{"compound": "amorphous InGaZnO4", "system": "In atom (bonded to 6 O; 2.60 Å from the defect) at interstitial H (charge +1; as a hydroxyl; nearest metals Zn at 2.3 Å, Zn at 2.3 Å, Zn at 2.5 Å, In at 2.6 Å and Ga at 2.9 Å)", "method": "r2SCAN", "remark": "such values missed their lab check, which had only other elements; a learned potential made the glass", "quadrupole coupling C_Q of ¹¹⁵In [MHz]": 236, "field-gradient asymmetry η": 0.64}